Computed values

amorphous InGaZnO4 of low density (5.24 g/cm³), Zn atom (with a share of the trapped electrons; neighbours O at 1.91 and 2.03 Å; nearest metal Ga at 2.51 Å; 1.72 Å from the defect) at an O vacancy (charge 0; the missing O was bonded to 2 In, 1 Ga and 1 Zn; nearest metals Ga at 1.6 Å, Zn at 1.7 Å, In at 2.5 Å, In at 3.2 Å and Ga at 3.8 Å) by LAK ΔSCF on r2SCAN geometries (remark: not checked against measurements; a learned potential made the glass) -> ΔBE(Zn 2p) relative to the Zn mean in the defect-free film 0.13 eV